crystal	system	theory	remark	segregation energy from its most stable site in bulk Ru (negative if bound) [eV]
O_i at the asymmetric 22° GB (10 -9 -1 7)/(5 -11 6 7), hcp Ru	site no. 129 of 136 in order of increasing energy from a machine-learning potential, 0.84 solutes per nm²	RPBE	not checked against measurements; the solute changed the boundary's structure	-0.33